Simulation summary

Q: What does HSE give for Ba$_{2}$NiO$_{4}$ (Fd$\bar{3}$m)?
A: The calculated electronic band gap is 0.00 eV.